Simulation summary

crystal; symmetry; system; functional; remark; result
(0001) face of 4H-SiC fully covered with OH, one on each surface Si atom; -; ordered monolayer of the aminosilane C10H16F9NSi (O-H* + R-SiMe2(NMe2) → O-SiMe2R* + HNMe2, R = 1H,1H,2H,2H-perfluorohexyl), 2.44 molecules per nm², 1 per cell; r2SCAN+rVV10 on rev-vdW-DF2 geometries; "not checked against measurements; on the hexagonally stacked one of this polytype's two terraces"; average reaction energy per adsorbate (uncoated surface and gas as reference, negative = favourable) -0.64 eV
stibnite diantimony trisulfide; Pnma; Si atom occupying a S lattice site, on the 4c site with 3 Sb neighbours at a mean 2.75 Å; r2SCAN+rVV10 with HSE06 band edges; such peaks were too low in GaN; luminescence peak if a centre of charge -2 captures a hole radiatively 0.56 eV
vacant oxygen site near the boundary between amorphous SiO2 and the (-201) face of β-phase Ga2O3; -; 0.9 Å into the β-Ga2O3 from interface 2, at a site bonded to 3 Ga; HSE; "one site in one model; not converged with the cell's size; this method missed its lab check"; effective electron correlation energy, U_eff, of the defect in charge state +1 -0.99 eV
m-hafnium(IV) oxide; -; Lu atom occupying a Hf lattice site complexed with a F atom occupying an O lattice site, on the O site with 3 Hf neighbours at a mean 2.08 Å, net spin 1 μB at charge +1 and 0 μB at charge 0; HSE; such energies were too low in their lab check; Eem for electron capture at q = +1 (vertical, if radiative) 4.17 eV
initially unpassivated, dimerized silicon (100) in the buckled p(2×2) structure, after adsorbing 13.5 iodine atoms per nm²; -; removal of one surface atom as SiI4(g), 1.18 nm² cell; RPBE//r2SCAN+rVV10; "not checked against measurements; a rebuilt layer, which a real surface needn't reach; an upper bound"; energy cost of removal at the easiest site found, with any ligands abstracted from the surface -2.39 eV
single interstitial Hf atom in a-Ni50Ta50; -; relaxed from the largest voids, mean over sites; PBEsol on r2SCAN geometries; "not checked against measurements; a learned potential made the glass"; solution energy with respect to elemental bulk Hf 0.32 eV
bare (10-10) face of beta-Si3N4; -; S atom (bonded to H and C, and to Si of the surface) of intact adsorbed EtSH, coverage 0.76 per nm²; HSE06 ΔSCF on r2SCAN+rVV10 geometries; its lab check passed, but had no case like this; S 2p3/2 binding energy (referenced to the vacuum level of the adsorbate-free surface, calibrated to one measured line) 171.30 eV
adsorbate-free Rh(111); -; "band of the up-and-down vibration of H bonded to three Rh (mixed with the in-plane vibration of H bonded to three Rh; one mode per cell) at the reacting site after the step SiH2Cl* → SiH2* + Cl* (earlier: SiH2Cl2 dissociates at its bond to Cl), 1.0 nm² cell"; r2SCAN+rVV10; "such values missed their lab check in r2SCAN+rVV10; the product may have lower forms"; "harm. freq. 1374 cm⁻¹; harmonic wavenumber after deuteration (H → D) 975 cm⁻¹"